When Cs₂GdYTe₄ in P3̄m1 is calculated with r2SCAN+rVV10, the mean Bader basin volume (Cs) is 39.6 Å³, the mean Bader basin volume (Gd) is 19.1 Å³, the mean Bader basin volume (Y) is 16.8 Å³ and the mean Bader basin volume (Te) is 49.2 Å³.